First-principles data

## LiMgNaO₂ in P3m1
DFT (r2SCAN) results
mean Bader charge (Na): 0.85 e
mean Bader charge (Li): 0.87 e
mean Bader charge (Mg): 1.71 e
mean Bader charge (O): -1.71 e

## C₈H₂₀F₄O₄Te in P2₁
r2SCAN+rVV10 results
field gradient Vzz (Te): -38.2 ×10²¹ V/m²
field gradient's asymmetry (Te): 0.35

## Na2LiPuCl6 in R3
r2SCAN+rVV10 results
volume: 24.7 Å³/atom

## Li₂NiO₆Rh₂ in C2/m
r2SCAN+U results
electrons per atom (filled shells, Ni 3d): 8.2
band centre from the Fermi level (filled shells, Ni 3d): -3.50 eV
electrons per atom (filled shells, Rh 4d): 7.1
band centre from the Fermi level (filled shells, Rh 4d): -3.20 eV
electrons per atom (filled shells, O 2p): 5.0
band centre from the Fermi level (filled shells, O 2p): -3.98 eV

## F₄H₈N₂Zn in P2₁/c
r2SCAN+rVV10 results
hole density of states mass: 3.1 m_e
effective density of valence states at 300 K: 1.4e+20 per cm³
distance to the next valence band: 0.40 eV

## InLa₃Se₆ in Cmc2₁
hybrid DFT (HSE06) results
calculated band gap: 2.55 eV

## LiRh₃Si₂ in P-3m1
DFT (r2SCAN) results
states at the Fermi level: 0.25 per eV per atom

## Al₂NiS₄ in P4₁22
DFT (r2SCAN) results
largest spin moment within a sphere: 1.41 μB
best other order less best altermagnet: -28 meV per magnetic atom